Formula  Space group  Case  experimental value  Functional  Remark  Result
Lu$_4$SnC$_2$Bi  P$\bar{6}$m2  -  -  AM05  -  near-Fermi-level density of states (DOS, window half-width ≈ 0.2 eV) 0.350 states/eV per atom
NbAu$_4$  I4/m  uniaxial strain ∥ [001]: -2.4%  -  vdW-DF-cx  -  near-Fermi-level density of states (DOS, window half-width ≈ 0.2 eV) 1.014 states/eV per atom; strain energy E$_s$ 2.469 meV atom⁻¹; σ$_{uniaxial}$ (tensile > 0) -1.212 GPa
ZrIrZnIn  F$\bar{4}$3m  +2% [110] uniaxial strain, lateral dimensions fixed  -  AM05  -  near-Fermi-level density of states (DOS, window half-width ≈ 0.2 eV) 0.239 states/eV per atom; avg. Fermi velocity v$_F$ 2.702 10⁵ m/s
InPdAu$_6$  I4/mmm  -  -  LAK  -  near-Fermi-level density of states (DOS, window half-width ≈ 0.2 eV) 0.282 states/eV per atom
CSi3  P-6m2  +0.75% biaxial strain in the (0001) plane  -  SCAN+rVV10  -  near-Fermi-level density of states (DOS, window half-width ≈ 0.2 eV) 0.120 states/eV per atom; strain energy E$_s$ 1.327 meV atom⁻¹; mean in-plane stress (negative in compression) 2.051 GPa
MoPtAl$_2$  P4/mmm  (001)-plane biaxial strain: -2%  -  DFT-r2SCAN  -  near-Fermi-level density of states (DOS, window half-width ≈ 0.2 eV) 0.711 states/eV per atom; avg. Fermi velocity v$_F$ 2.991 10⁵ m/s; strain energy E$_s$ 4.116 meV atom⁻¹; mean in-plane stress (negative in compression) -2.467 GPa
HfAuZn$_2$  F$\bar{4}$3m  -  -  DFT (LDA)  -  near-Fermi-level density of states (DOS, window half-width ≈ 0.2 eV) 0.324 states/eV per atom; avg. Fermi velocity v$_F$ 7.110 10⁵ m/s
black P  Cmce  +1.5% shear, axes [100] and [001]  -  r2SCAN+D3(BJ)  -  near-Fermi-level density of states (DOS, window half-width ≈ 0.2 eV) 0.015 states/eV per atom; strain energy E$_s$ 0.886 meV atom⁻¹; shear stress 0.973 GPa
Ti2SiGe  Amm2  -  -  PBEsol+SOC  -  near-Fermi-level density of states (DOS, window half-width ≈ 0.2 eV) 0.394 states/eV per atom; avg. Fermi velocity v$_F$ 2.834 10⁵ m/s
Y2PdGe  Amm2  -  -  DFT-PBEsol  -  near-Fermi-level density of states (DOS, window half-width ≈ 0.2 eV) 0.532 states/eV per atom; avg. Fermi velocity v$_F$ 3.271 10⁵ m/s; Hill-averaged shear modulus G$_H$ 38.19 GPa; polycrystalline Young's modulus (Hill) 100.1 GPa; Poisson's ratio (Hill) 0.310; v$_L$ (polycrystal) 4.550 km/s
BaCuInSi$_2$  I$\bar{4}$m2  -  -  LAK  -  near-Fermi-level density of states (DOS, window half-width ≈ 0.2 eV) 0.180 states/eV per atom
Mo2TiS3Se3  R3  -  -  DFT (LDA)  -  near-Fermi-level density of states (DOS, window half-width ≈ 0.2 eV) 0.461 states/eV per atom
Sc2TiRh3  P4/mmm  -  -  HISS  -  near-Fermi-level density of states (DOS, window half-width ≈ 0.2 eV) 0.464 states/eV per atom
LaNi$_2$BiC  Cmcm  -  -  DFT (LDA)  -  near-Fermi-level density of states (DOS, window half-width ≈ 0.2 eV) 0.727 states/eV per atom
ZrCuIn  P63mc  on the lattice of ZrAuIn  -  r2SCAN+SOC  -  near-Fermi-level density of states (DOS, window half-width ≈ 0.2 eV) 0.281 states/eV per atom
CrB-type YSi  -  -  -  DFT-HSE06  -  near-Fermi-level density of states (DOS, window half-width ≈ 0.2 eV) 0.420 states/eV per atom; avg. Fermi velocity v$_F$ 5.525 10⁵ m/s
HfZrCu  I4mm  -  -  MS2  -  near-Fermi-level density of states (DOS, window half-width ≈ 0.2 eV) 0.546 states/eV per atom; avg. Fermi velocity v$_F$ 3.790 10⁵ m/s
ScNbGe  P4/nmm  -  -  rev-vdW-DF2  -  near-Fermi-level density of states (DOS, window half-width ≈ 0.2 eV) 1.042 states/eV per atom
SrZn$_5$  P6/mmm  -  -  DFT-r2SCAN  -  near-Fermi-level density of states (DOS, window half-width ≈ 0.2 eV) 0.352 states/eV per atom
Ta$_2$VC$_3$  P$\bar{3}$m1  -  -  WC  -  near-Fermi-level density of states (DOS, window half-width ≈ 0.2 eV) 0.400 states/eV per atom
HfGe  P63/mmc  started as NiAs type  -  HSE12s  -  near-Fermi-level density of states (DOS, window half-width ≈ 0.2 eV) 0.292 states/eV per atom; avg. Fermi velocity v$_F$ 5.853 10⁵ m/s
CaScB4  P6/mmm  -  -  HSEsol+SOC  -  near-Fermi-level density of states (DOS, window half-width ≈ 0.2 eV) 0.142 states/eV per atom
Ta$_2$CoAl$_3$  R$\bar{3}$m  uniaxial strain ∥ [11$\bar{2}$0]: -0.5%  -  TM  -  near-Fermi-level density of states (DOS, window half-width ≈ 0.2 eV) 0.776 states/eV per atom; strain energy E$_s$ 0.344 meV atom⁻¹; σ$_{uniaxial}$ (tensile > 0) -1.504 GPa
Ge$_2$S$_3$  C2/m  -  Ge2S3 (amorphous): shear modulus 10.46 GPa (glass, listed for glass transition range)  rVV10  doubtful: it relaxed to a cell whose proportions differ from the given one's by over 8%  near-Fermi-level density of states (DOS, window half-width ≈ 0.2 eV) 0.429 states/eV per atom; Hill-averaged shear modulus G$_H$ 13.54 GPa; polycrystalline Young's modulus (Hill) 36.71 GPa; elastic tensor component C$_{11}$ 93.80 GPa; elastic tensor component C$_{12}$ 38.69 GPa; elastic tensor component C$_{13}$ 25.77 GPa